Calculated properties

Q: What does DFT-r2SCAN give for Cr on Hf's site in monoclinic HfO2 (P21/c) (net spin 2 μB at charge +2 and 1 μB at charge +1) (remark: the same atoms are lower as another defect; the spin is unsure; one charge would lose its carrier to a band; from an extrapolated curve; such values missed their lab check)?
A: The relaxation energy (charge +2, from the geometry of charge +1) is 0.71 eV and the Huang Rhys factor (charge +2, from the geometry of charge +1) is 23.

Task: estimate the DFT-HSE06 result for the (S_{Si}–Ni_{i}) defect complex in c-Si (total magnetic moment 0 μB for q = +2 and 1 μB for q = +1) (remark: such values missed their lab check).
Answer: relaxation energy (charge +2, from the geometry of charge +1) 0.13 eV, Huang Rhys factor (charge +2, from the geometry of charge +1) 6.6, effective phonon energy (charge +2, along the +2/+1 configuration coordinate) 19 meV, relaxation energy (charge +1, from the geometry of charge +2) 0.08 eV, Huang Rhys factor (charge +1, from the geometry of charge +2) 4.4 and effective phonon energy (charge +1, along the +2/+1 configuration coordinate) 18 meV

Task: estimate the DFT-r2SCAN result for Se_{N} in β-Si3N4 (3-fold Si-coordinated N site, mean distance 1.74 Å, total magnetic moment 0 μB for q = +1 and 1 μB for q = 0, metastable configuration for q = 0) (remark: one charge is never the lowest (negative U); from an extrapolated curve; such values missed their lab check).
Answer: relaxation energy (charge 0, from the geometry of charge +1) 1.22 eV and Huang Rhys factor (charge 0, from the geometry of charge +1) 21

Task: estimate the DD-r2SCAN result for Pt_{i} in wurtzite GaN (P63mc, no. 186) (total magnetic moment 0 μB for q = +4 and 1 μB for q = +3) (remark: one charge is never the lowest (negative U); such values missed their lab check).
Answer: relaxation energy (charge +4, from the geometry of charge +3) 0.94 eV, Huang Rhys factor (charge +4, from the geometry of charge +3) 23, effective phonon energy (charge +4, along the +4/+3 configuration coordinate) 37 meV, relaxation energy (charge +3, from the geometry of charge +4) 0.98 eV, Huang Rhys factor (charge +3, from the geometry of charge +4) 25 and effective phonon energy (charge +3, along the +4/+3 configuration coordinate) 35 meV